{"formula": "BiTeI on HfNCl", "xc": "r2SCAN+rVV10 with HSE06 band edges", "remark": "this method failed a lab check: barrier for holes", "hole barrier from the lower sheet into the upper [eV]": -1.178}
{"formula": "monoclinic Ba8ZnN2", "sg": "C2/m", "xc": "r2SCAN+rVV10", "field gradient Vzz (Zn) [×10²¹ V/m²]": -2.06, "field gradient's asymmetry (Zn)": 0.72, "quadrupole coupling size (Zn) [MHz]": 6.09, "highest NQR line (Zn) [MHz]": 1.69, "field gradient Vzz (N) [×10²¹ V/m²]": 0.15, "field gradient's asymmetry (N)": 0.26}
{"formula": "Pd2Au2Zn7", "sg": "C2/m", "case": "197Au Mössbauer spectrum", "xc": "DFT (r2SCAN)", "quadrupole splitting (Au) [mm/s]": 1.62, "field gradient Vzz (Au) [×10²¹ V/m²]": 13.9, "field gradient's asymmetry (Au)": 0.78}
{"formula": "hexagonal La6FeAs2", "sg": "P-62m", "xc": "r2SCAN + spin-orbit coupling", "orbital moments (spins along a, Fe) [μB]": 0.038}